Simulation summary

At the DFT-PBEsol level, ordered Hf0.6Zr0.4N (C2/m, no. 12) (fixed Hf3Nb2N5 cell) shows an electronic DOS in a window of about ±0.2 eV centered on the Fermi energy of 0.302 states/eV per atom.